[r2SCAN-L] BaMgPd₂Cd₂ [P3̄m1, No. 164], keeping the BaMgPd₂Zn₂ lattice: DOS near EF (about ±0.2 eV) = 0.386 states/eV per atom
[HISS] HfSeTe [P3̄m1, No. 164]: DOS near EF (about ±0.2 eV) = 0.133 states/eV per atom
[r²SCAN] NbW₃Mo₂C₃ [P3m1, No. 156]: DOS near EF (about ±0.2 eV) = 0.445 states/eV per atom
[r²SCAN] PdLiIn₂ [Fm3̄m, No. 225]: DOS near EF (about ±0.2 eV) = 0.248 states/eV per atom, mean carrier speed at the Fermi energy = 11.18 10⁵ m/s
[WC] Ti2Cd [P63/mmc]: DOS near EF (about ±0.2 eV) = 1.278 states/eV per atom, spin polarisation in the vicinity of the Fermi level = -24.97 %, max. atomic spin moment ms = 0.616 Bohr magnetons
[HSE06] TiFeMo [Imma, No. 74]: DOS near EF (about ±0.2 eV) = 0.432 states/eV per atom
[HISS] ScZr2MgN [P4/mmm]: DOS near EF (about ±0.2 eV) = 0.356 states/eV per atom
[PBEsol] ZrNiCuSi2 [I-4m2], +2.4% uniaxial strain along [100], other dimensions held: DOS near EF (about ±0.2 eV) = 0.282 states/eV per atom, elastic strain energy = 6.298 meV per atom, uniaxial stress (tension positive) = 6.097 GPa